DFT results

cubic bismuth pyrostannate, -2% uniaxial strain along [001] | PBE | hole mass (harmonic mean over directions): 2.958 m_e | energy relative to the unstrained cell: 3.654 meV/atom | uniaxial stress, positive in tension: -3.922 GPa
Pb2SnTiO6 (P4mm) | PBEsol | hole mass (harmonic mean over directions): 0.588 m_e | elastic constant C11: 264.3 GPa | elastic constant C12: 83.25 GPa | elastic constant C13: 84.69 GPa | elastic constant C33: 130.8 GPa
Sc2InAl3Mg3O12 (Cm), +0.5% biaxial strain in the (001) plane | PBEsol (remark: doubtful) | hole mass (harmonic mean over directions): 2.351 m_e
Sr2SnS4 (Ama2, no. 40) | mBJ | hole mass (harmonic mean over directions): 1.443 m_e
ordered W0.5Mo0.5SeTe (P3m1, no. 156), at 1 GPa | LDA | hole mass (harmonic mean over directions): 1.010 m_e
Al2PAs (R3m) | PBEsol | hole mass (harmonic mean over directions): 0.270 m_e
CrAlO2Cl2 (Pmm2), +3% uniaxial strain along [010] | LDA+U (remark: doubtful) | hole mass (harmonic mean over directions): 1.352 m_e
GeBi2Te4, isolated sheet, -1% uniaxial strain along a shortest lattice vector | PBE | hole mass (harmonic mean over directions): 0.490 m_e | energy relative to the unstrained cell: 0.574 meV/atom | uniaxial stress, positive in tension: -0.742 N/m
VCoSi (F-43m, no. 216), -1% biaxial strain in the (001) plane | PBE | hole mass (harmonic mean over directions): 0.682 m_e | energy relative to the unstrained cell: 2.943 meV/atom | mean in-plane stress, positive in tension: -3.561 GPa
Li4SbTaO6 (C2, no. 5) | PBE (remark: doubtful) | hole mass (harmonic mean over directions): 1.984 m_e
ordered Ge0.3Si0.7 (Cm, no. 8), +2% biaxial strain in the (100) plane, other dimensions held | LDA | hole mass (harmonic mean over directions): 0.153 m_e
ordered In0.5Ga0.5N (Cm, no. 8) | PBE | hole mass (harmonic mean over directions): 0.139 m_e